DFT results

When tetragonal barium peroxide (I4/mmm, No. 139) (+1.2% shear strain between [001] and [110]) is calculated with GLLB-SC, the calculated energy gap is 5.43 eV.
We ran PET-OMAD-S (machine-learned potential) on GaAlAsSb (Pmm2) (-1% biaxial strain in the (001) plane) and found that its directionally averaged lattice thermal conductivity κL at 300 K is 29.12 W m⁻¹ K⁻¹ and its lattice thermal conductivity (κxx + κyy + κzz)/3 at 300 K with one isotope per element is 29.55 W m⁻¹ K⁻¹.
When GeSi₇ (P4̄m2, No. 115) (+1.5% biaxial strain in the (001) plane) is calculated with GFN1-xTB (tight binding), the V/N is 22.6 Å3/atom.
We ran PBEsol on rock-salt TiC (Fm-3m) (+1.5% uniaxial strain along [110], other dimensions held) and found that its min. optical phonon freq. at Γ (imag. as negative) is 512.6 cm-1.
When Ba₃SeO₆ (R3̄, No. 148) is calculated with PBEsol, the min. optical phonon freq. at Γ (imag. as negative) is 61.55 cm-1, the mean high-frequency relative permittivity is 4.349, the directionally averaged lattice thermal conductivity κL at 300 K is 1.022 W m⁻¹ K⁻¹, the κL perpendicular to c at 300 K is 1.019 W m⁻¹ K⁻¹, the lattice thermal conductivity κL along c at 300 K is 1.027 W m⁻¹ K⁻¹ and the lattice thermal conductivity (κxx + κyy + κzz)/3 at 300 K with one isotope per element is 1.025 W m⁻¹ K⁻¹.
We ran rVV10 on BN (boron nitride) (P6̄m2, No. 187) (-3% uniaxial strain along [1-100]) and found that its min. optical phonon freq. at Γ (imag. as negative) is 40.37 cm-1.
When BaNi₂Pb₂O₇ (I4/mmm, No. 139) is calculated with HSE06 (remark: not the ground state), the total magnetic moment per atom is 0.33 Bohr magnetons per atom.
When LaW₂Si₂C (P4/mmm, No. 123) is calculated with PBEsol, the compression modulus is 192 GPa.
When MgSc2Se4 (I-42m) is calculated with MACE-MPA-0+D3(BJ) (machine-learned potential), the V/N is 27.8 Å3/atom.
When gamma-indium monoselenide (R3m, No. 160) (-1% uniaxial strain along [1-100]) is calculated with rVV10, the V/N is 30.5 Å3/atom.
When LuBiO₃ (R3̄, No. 148) is calculated with PBEsol, the min. optical phonon freq. at Γ (imag. as negative) is 96.38 cm-1, the directionally averaged lattice thermal conductivity κL at 300 K is 3.577 W m⁻¹ K⁻¹, the κL perpendicular to c at 300 K is 3.790 W m⁻¹ K⁻¹, the lattice thermal conductivity κL along c at 300 K is 3.151 W m⁻¹ K⁻¹ and the lattice thermal conductivity (κxx + κyy + κzz)/3 at 300 K with one isotope per element is 3.577 W m⁻¹ K⁻¹.
We ran r2SCAN on Be₂ZnCdSe₄ (Pm, No. 6) (remark: doubtful) and found that its harmonic average of the effective mass of holes over crystal directions is 0.704 mₑ.
When LaInGa (P3m1, No. 156) is calculated with r2SCAN, the V/N is 26.8 Å3/atom.
We ran LDA on Ti₂CoSi (F4̄3m, No. 216) (remark: without LO-TO splitting) and found that its highest phonon wavenumber at q = 0 (without LO–TO splitting) is 340 cm-1.
We ran r2SCAN on HfZrW₄ (F4̄3m, No. 216) and found that its V/N is 18.3 Å3/atom.
We ran MACE-MPA-0 (machine-learned potential) on CsAuMgTe₂ (Cmme, No. 67) and found that its V/N is 37.6 Å3/atom.